DFT-PBEsol run on LuScCu2O2Se2 (P4mm), external pressure of 5 GPa finished: atomic volume = 14 Å^3/atom
PET-OMat-S (machine-learned potential) run on Mg2BeCd3S6 (P3m1) finished: formation energy = -0.9 eV per atom